Computed values

* alarsite (AlAsO₄): r²SCAN+rVV10 magnetization M 0.00 Bohr magnetons per atom
* GaTe in R3m: HSE06+D3 magnetization M 0.00 Bohr magnetons per atom
* Cs₆OCl₄ in R3̄c: r²SCAN+rVV10 magnetization M 0.00 Bohr magnetons per atom
* BaNi₁₂B₆ in R3̄m: r2SCAN magnetization M 0.00 Bohr magnetons per atom
* LiScW₂O₈ in C2/c: r2SCAN magnetization M 0.00 Bohr magnetons per atom
* PdMo₇Se₁₆ in P1: r²SCAN+rVV10 magnetization M 0.00 Bohr magnetons per atom
* Nb₃Se₂ in P3̄m1: r²SCAN+D4 magnetization M 0.00 Bohr magnetons per atom
* Cu5Zn8 in I-43m: r²SCAN+rVV10 magnetization M 0.00 Bohr magnetons per atom
* Ba₂₄Sr₇YbO₃₂ in R3m: r²SCAN0 magnetization M 0.00 Bohr magnetons per atom
* CdAlSbS in I2₁2₁2₁: HSE06 magnetization M 0.00 Bohr magnetons per atom
* ZrW₇S₁₆ in R3m: HSE06+D3 magnetization M 0.01 Bohr magnetons per atom
* CuCdGaS₃ in P4̄: r2SCAN magnetization M 0.00 Bohr magnetons per atom
* Ca₄Fe₉O₁₇ in C2: HSE06 (remark: the magnetic order is undecided) magnetization M 0.47 Bohr magnetons per atom
* TbNi₆Si₄ in P6̄m2: r2SCAN (remark: 4f moments left out) magnetization M 0.00 Bohr magnetons per atom
* AgCrP2S6 in C2/c: r²SCAN+rVV10 magnetization M 0.00 Bohr magnetons per atom
* YIn₁₅Sb₁₆ in Cm: r²SCAN+rVV10 magnetization M 0.00 Bohr magnetons per atom
* Ta6C5 in C2/m: r2SCAN magnetization M 0.00 Bohr magnetons per atom
* In₄GeS₄ in Pa3̄: r2SCAN magnetization M 0.00 Bohr magnetons per atom
* Ag₇Cd₄ZnSi₄S₁₆ in P1: r²SCANh magnetization M 0.00 Bohr magnetons per atom
* Tb(SeO₃)F in P2₁/m: HSE06 (remark: 4f moments left out) magnetization M 0.00 Bohr magnetons per atom
* CaZn15Ge16O48 in R3: r²SCANh magnetization M 0.00 Bohr magnetons per atom
* LaMnSbO in P4/nmm: r²SCAN+rVV10 magnetization M 0.00 Bohr magnetons per atom
* La₁₆TiCu₁₅Sb₃₂ in I4̄2m: r²SCAN+rVV10 magnetization M 0.00 Bohr magnetons per atom
* ordered Ca₃Bi₂Ge₂.₇₅Si₀.₂₅O₁₂ in I4̄: r²SCANh magnetization M 0.00 Bohr magnetons per atom